In atom inserted into amorphous Zr2Al2O7, charge +3, Fermi level at the gap centre, ⟨lowest-energy site⟩ averaged over the simulation cells / DD-PBE0 on r²SCAN geometries (remark: not checked against measurements; a learned potential made the glass) / solution energy (against a free In atom): -2.31 eV
In atom inserted into amorphous Ru37Ta37N26, initially placed in the largest voids and relaxed, averaged over sites / PBEsol on r²SCAN geometries (remark: not checked against measurements; a learned potential made the glass) / solution energy (against bulk In): 1.50 eV
amorphous Nb2O5, one N2 molecule, at one cell's lowest site, centred 2.4 Å from the nearest atom of the undisturbed glass, closest contact N to O 2.61 Å / PBE0-D3(BJ) on r²SCAN+rVV10 geometries (remark: not checked against measurements; a learned potential made the glass) / solution energy (from the free gas, negative if bound): 0.02 eV
Ti2AlN [P63/mmc], Au in an interstitial position (Au_i) / optB86b-vdW on r²SCAN geometries (remark: not checked against measurements) / solution energy (against bulk Au): 1.47 eV
NbC [Fm-3m], Nb-site Be (Be_Nb), chemical potentials bounded by the elemental phases or spontaneous vacancy formation, competing compounds not considered / optB86b-vdW on r²SCAN geometries (remark: not checked against measurements) / solution energy (Nb-rich, Be from bulk Be): 2.03 eV / solution energy (C-rich, Be from bulk Be): 1.91 eV
Mo3Si [Pm-3n], Ag on Si's site / PBEsol on r²SCAN geometries (remark: not checked against measurements) / solution energy (against bulk Ag and bulk Si): 2.72 eV
MoP [P-6m2], P-site Ga (Ga_P) / optB86b-vdW on r²SCAN geometries (remark: not checked against measurements) / solution energy (against bulk Ga and bulk P): 1.51 eV
WN [Pm-3m], N-site Pt (Pt_N) / PBEsol on r²SCAN geometries (remark: not checked against measurements) / solution energy (against bulk Pt and N2): 4.29 eV
Ni2Al3 [P-3m1], interstitial P, most stable site, P takes a site of Al and pushes that atom out, P next to 6 Ni and 4 Al, host Al displaced off the lattice sites, P taken from PH3 with release of H2 / r2SCAN meta-GGA (remark: not checked against measurements) / solution energy (without zero-point energy): 0.90 eV / solution energy (with zero-point energy): 0.71 eV
HfC [Fm-3m], Hf-site Si (Si_Hf) / optB86b-vdW on r²SCAN geometries (remark: not checked against measurements) / solution energy (against bulk Si and bulk Hf): 5.56 eV
an extra Ni atom in amorphous InGaZnO4, charge +2, Fermi level at mid-gap, mean over cells' lowest sites / PBEsol on r²SCAN geometries (remark: not checked against measurements; a learned potential made the glass) / solution energy (against bulk Ni): -0.71 eV / solution energy (against a free Ni atom): -6.17 eV
GeSe in non-crystalline form, one Ar atom, min.-energy site, 1 cell, d(center–nearest atom) = 2.19 Å in pristine glass, min. contact d(Ar···Se) = 3.14 Å / r²SCAN+rVV10 (remark: not checked against measurements; a learned potential made the glass; bonds of the glass change) / solution energy (from the free gas, negative if bound): 0.44 eV / zero-point correction to the solution energy: 0.02 eV
TiTaN2 [I41/amd], Pd on Ti's site, an ordered alloy / optB86b-vdW on r²SCAN geometries (remark: not checked against measurements) / solution energy (against bulk Pd and bulk Ti): 5.14 eV
a-C:H (36% H) containing one added Ni atom, charge -1, Fermi level at the gap centre, ⟨lowest-energy site⟩ averaged over the simulation cells / r²SCAN+rVV10 on r²SCAN geometries (remark: not checked against measurements; the glass is a bond-switching model) / solution energy (against bulk Ni): 2.11 eV / solution energy (against a free Ni atom): -2.74 eV
V2AlC [P63/mmc], Rh on Al's site / PBEsol on r²SCAN geometries (remark: not checked against measurements) / solution energy (against bulk Rh and bulk Al): 0.16 eV
VN [P-6m2], vanadium-site Zn (Zn_V) / RPBE on r²SCAN geometries (remark: not checked against measurements; a structure wasn't relaxed in its final electronic state) / solution energy (against bulk Zn and bulk V): 4.59 eV
an extra Mo atom in amorphous HfAl2O5, charge +5, Fermi level at mid-gap, mean over cells' lowest sites / r²SCAN+rVV10 on r²SCAN geometries (remark: not checked against measurements; a learned potential made the glass) / solution energy (against a free Mo atom): -3.03 eV
one excess Fe atom in organosilicate low-k dielectric (SiCOH) with 1/4 of bridges as CH2, charge +2, Fermi level at the gap centre, ⟨lowest-energy site⟩ averaged over the simulation cells / r²SCAN+rVV10 on r²SCAN geometries (remark: not checked against measurements; the glass is a bond-switching model) / solution energy (against bulk Fe): 4.59 eV / solution energy (against a free Fe atom): -0.29 eV
ZrN [Fm-3m], In in an interstitial position (In_i) / r2SCAN meta-GGA (remark: not checked against measurements; it pushes an atom of N off its site) / solution energy (against bulk In): 12.20 eV
ZrC [Fm-3m], Pt on Zr's site, rich limits set by the pure elements or spontaneous vacancies, ignoring other compounds / PBEsol on r²SCAN geometries (remark: not checked against measurements) / solution energy (Zr-rich, Pt from bulk Pt): 4.11 eV / solution energy (C-rich, Pt from bulk Pt): 3.15 eV
TiSi2 [Cmcm], S in an interstitial position (S_i), energetically most favorable site, gaseous S2 as the S reservoir / r²SCAN+rVV10 on rescaled r²SCAN geometries (remark: not checked against measurements) / solution energy (without zero-point energy): 4.16 eV / solution energy (with zero-point energy from r2SCAN): 4.22 eV
Ti2AlC [P63/mmc], C-site Be (Be_C) / RPBE on r²SCAN geometries (remark: not checked against measurements) / solution energy (against bulk Be and diamond): 4.12 eV
RuAl [Pm-3m], interstitial Br, most stable site, Br next to 2 Al and 4 Ru, host Al displaced off the lattice sites, Br taken from Br2 gas / r2SCAN meta-GGA (remark: not checked against measurements; the small cell strains the interstitial, raising its energy) / solution energy (without zero-point energy): 6.93 eV / solution energy (with zero-point energy): 6.97 eV
Ta2C [P-3m1], V on Ta's site, rich limits set by the pure elements or spontaneous vacancies, ignoring other compounds / RPBE on r²SCAN geometries (remark: not checked against measurements) / solution energy (Ta-rich, V from bulk V): 0.49 eV / solution energy (C-rich, V from bulk V): -0.51 eV